1T-ZrTe2 in P-3m1, under uniaxial strain of +1% in the [11-20] direction
functional: BEEF-vdW
remark: without LO-TO splitting
highest zone-center phonon: 202 cm-1

Ti2WC2 in R3m
functional: DFT-PBEsol
remark: without LO-TO splitting
highest zone-center phonon: 690 cm-1

MgLaAg2Al in I-4m2
functional: DFT (r2SCAN)
remark: without LO-TO splitting
highest zone-center phonon: 259 cm-1

RbBaCO3F in P-6m2
functional: DFT-PBEsol
remark: without LO-TO splitting
highest zone-center phonon: 1403 cm-1